Computed values

Task: estimate the DFT (PBEsol) result for Ga$_{3}$PAs$_{2}$(11$\bar{2}$0) surface (P3m1) (d$_{slab}$ = 5.9 Å).
Answer: mean distance to the nearest neighbour 2.391 Å, distance between the film's outermost nuclei 4.515 Å and shortest distance between two atoms 2.322 Å

Task: estimate the DFT (PBEsol) result for the (0001) surface of hcp Ru (P63/mmc) (10.6 Å film).
Answer: mean distance to the nearest neighbour 2.585 Å, distance between the film's outermost nuclei 8.363 Å and shortest distance between two atoms 2.571 Å

Q: What does DFT (r2SCAN) give for zincblende AlSb(110) surface (d$_{slab}$ = 8.8 Å)?
A: The mean distance to the nearest neighbour is 2.658 Å, the distance between the film's outermost nuclei is 7.109 Å and the shortest distance between two atoms is 2.646 Å.

Q: What does DFT (PBE) give for cubic Ti$_{2}$C(001) surface (d$_{slab}$ = 6.5 Å)?
A: The mean distance to the nearest neighbour is 2.080 Å, the distance between the film's outermost nuclei is 4.424 Å and the shortest distance between two atoms is 2.060 Å.

Q: What does DFT (PBE) give for SnS$_{2}$(001) surface (Fd$\bar{3}$m) (d$_{slab}$ = 5.3 Å)?
A: The mean distance to the nearest neighbour is 2.498 Å, the distance between the film's outermost nuclei is 3.008 Å and the shortest distance between two atoms is 2.484 Å.

Q: What does PBE+D3(BJ) give for a 2D slab of BiSbSTe$_{2}$ (R3m) (3-layer slab)?
A: The mean distance to the nearest neighbour is 2.963 Å, the height between the outermost atoms is 26.41 Å and the mean spacing of the layers is 9.735 Å.

Q: What does DFT-LDA give for monoclinic HfO$_{2}$(010) surface (d$_{slab}$ = 10.3 Å)?
A: The mean distance to the nearest neighbour is 2.012 Å, the distance between the film's outermost nuclei is 9.296 Å and the shortest distance between two atoms is 1.900 Å.

Q: What does DFT (PBEsol) give for Ir$_{3}$Rh(010) surface (C2/m) (d$_{slab}$ = 6.8 Å)?
A: The mean distance to the nearest neighbour is 2.580 Å, the distance between the film's outermost nuclei is 5.184 Å and the shortest distance between two atoms is 2.561 Å.

Q: What does DFT (PBE) give for WMoSi$_{4}$(100) surface (C2/m) (d$_{slab}$ = 11.8 Å)?
A: The mean distance to the nearest neighbour is 2.569 Å, the distance between the film's outermost nuclei is 10.32 Å and the shortest distance between two atoms is 2.532 Å.

Q: What does PBE+D3(BJ) give for a 2D slab of WMoS$_{4}$ (Pmmn) (layer number N = 1)?
A: The mean distance to the nearest neighbour is 2.405 Å, the height between the outermost atoms is 3.145 Å, the lattice constant a is 3.156 Å and the lattice constant b is 5.467 Å.

Task: estimate the DFT (PBE) result for the (111) surface of fluorite-type CoSi2 (Fm-3m) (12.4 Å film).
Answer: mean distance to the nearest neighbour 2.300 Å, distance between the film's outermost nuclei 10.56 Å and shortest distance between two atoms 2.287 Å

Q: What does DFT (PBE) give for a 2D slab of ZrTiTe$_{4}$?
A: The mean distance to the nearest neighbour is 2.822 Å, the height between the outermost atoms is 3.595 Å, the lattice constant a is 3.857 Å, the lattice constant b is 6.732 Å and the mean distance from Te to its 3 nearest neighbours is 2.851 Å.